DFT results

InGaAsP in Pmm2, 1 + 1 superlattice
functional: DFT-PBEsol
mean distance from P to its 4 nearest neighbours: 2.470 Å

CoCuAs₂P₂ in P1, 4 + 4 superlattice
functional: DFT-PBE
mean distance from P to its 4 nearest neighbours: 2.297 Å

In₂GaAlAs₂P₂ in Cm, 4 + 4 superlattice
functional: DFT-PBEsol
mean distance from P to its 4 nearest neighbours: 2.470 Å
mean distance from As to its 4 nearest neighbours: 2.533 Å

MnCoP₄ in P2/m
functional: DFT-PBEsol
mean distance from P to its 4 nearest neighbours: 2.243 Å